Calculated properties

With PBE0-1/3, we obtain for spinel Al5LiO8 a theoretical largest gap near EF of 9.075 eV and a theoretical energy gap between occupied and unoccupied states of 9.075 eV.
With DFT-HSE06, we obtain for the In_{Sc}^{0} defect (site 3 of 6) in rhombohedral InSc6YN8 (#160) (cell size N_atoms = 48) a theoretical largest gap near EF of 1.466 eV and a theoretical energy gap between occupied and unoccupied states of 1.466 eV.
Calculations on P substituting for S (site 3 of 3) in Zn6S5Te (R3) (1 in 20) with DFT-HSE06 yield a theoretical largest gap near EF of 2.237 eV, a theoretical energy gap between occupied and unoccupied states of 0.000 eV and a maximum spin magnetic moment on a single atom of 0.239 μ_B.
Calculations on the Cl_{F} defect (site 2 of 3) in monoclinic NiNa3F6 (#14) (1/24 substitution) with DFT-HSE06 yield a theoretical largest gap near EF of 2.913 eV, a theoretical energy gap between occupied and unoccupied states of 2.913 eV, a total spin magnetic moment of the cell of 4 μ_B and a maximum spin magnetic moment on a single atom of 0.885 μ_B.
Calculations on the Ge_{O} defect in beta-cristobalite SiO2 (#122) (1/16 substitution) with HLE17 yield a theoretical largest gap near EF of 2.568 eV and a theoretical energy gap between occupied and unoccupied states of 1.952 eV. Experimentally, undoped SiO2 (amorphous, fused silica) has a band gap of 8.9 eV.
Calculations on NaAu3TiTe4 (P-43m) with DFT-HSE06 yield a theoretical largest gap near EF of 1.425 eV and a theoretical energy gap between occupied and unoccupied states of 1.425 eV.
Calculations on trigonal InVSbF6 (#143) with DFT-HSE06 yield a theoretical largest gap near EF of 2.584 eV, a theoretical energy gap between occupied and unoccupied states of 2.584 eV and a maximum spin magnetic moment on a single atom of 2.694 μ_B.
With DFT-HSE06, we obtain for the Ta_{Hf} defect (site 2 of 2) in orthorhombic Bi2Pd4Hf3Sb2 (#42) (1/9 substitution) a theoretical largest gap near EF of 0.448 eV and a theoretical energy gap between occupied and unoccupied states of 0.000 eV.
Calculations on the V_{Cl}^{0} defect (site 1 of 3) in a sheet of CoAgCl3 (cell size N_atoms = 20) with DFT-r2SCAN (remark: not the ground state) yield a theoretical largest gap near EF of 1.070 eV and a theoretical energy gap between occupied and unoccupied states of 1.070 eV.
With DFT-r2SCAN, we obtain for the Ti_{Nb} defect in tetragonal ScGeNbO6 (#102) (1/4 substitution) a theoretical largest gap near EF of 2.542 eV and a theoretical energy gap between occupied and unoccupied states of 0.000 eV.
Calculations on tetragonal AlCd2AgS4 (#121) with DFT-HSE06 yield a theoretical largest gap near EF of 2.464 eV and a theoretical energy gap between occupied and unoccupied states of 2.464 eV.
With PBEsol0, we obtain for the V_{Te}^{0} defect (site 1 of 2) in monoclinic ordered Cd0.8Hg0.2S0.6Te0.4 (#8) (cell size N_atoms = 30) a theoretical largest gap near EF of 0.839 eV and a theoretical energy gap between occupied and unoccupied states of 0.839 eV.